Calculated properties

Ba2Cd2Au4ZnAg in C222, orthorhombic; HSE06 (remark: doubtful); energy of mixing ΔE_mix (reference states: BaCdAu2Ag and BaCdAu2Zn, both in space group I-4m2): -13.18 meV/atom